With DFT-PBEsol, we obtain for Os substituting for Mo at a ⟨100⟩ edge dislocation in cubic Mo (molybdenum) (space group Im-3m) (slip vector ⟨100⟩ on (011), line sense along ⟨011⟩, one defect per 8.9 Å of dislocation length) an Os nearest-neighbour distance at the dislocation core of 2.52 Å, a Löwdin atomic charge of Os at the dislocation core of 0.18 e, a separation between the most favourable binding site and the centre of the dislocation core of 1.7 Å and a ΔV/V (Voronoi) of its most favorable site in the clean core of -6.2 %.